cubic AgPt6Sb in Fm-3m, cubic; PET-OMat-S (machine-learned potential); formation energy: -0.12 eV per atom